(O2)_S in free-standing monolayer 2H-MoS2 by rev-vdW-DF2 (remark: a lower bound, as the guest's own compounds aren't counted; not checked against measurements) => E^f(q = 0) at the Mo-rich limit, O chemical potential set by gaseous O2 -3.25 eV, E^f(q = 0) at the S-rich limit, O chemical potential set by gaseous O2 -1.92 eV